Computed values

Sc3Ag4Sn4 [Immm] by r2SCAN → reflectance (λ = 450 nm) 53 %, reflectance (λ = 550 nm) 54 %, reflectance (λ = 633 nm) 53 %, reflectance (λ = 650 nm) 53 %
KFeCr2O8 [C2/m] by r²SCAN+U → n(O 2p) per atom summed over filled states 4.7, centroid of the occupied O 2p PDOS (E_VBM = 0) -2.27 eV
lithium uranium iodide (Li2UI6) [P-31m] by r²SCAN+rVV10 → E above hull 0.0 meV atom⁻¹, energy of cohesion 3.22 eV atom⁻¹, crystallographic density D_x 5.18 g/cm3, formation energy with SOC -1.212 eV atom⁻¹
intermetallic TaAl2 [Cmcm] by r2SCAN → atomic volume 16.2 Å^3/atom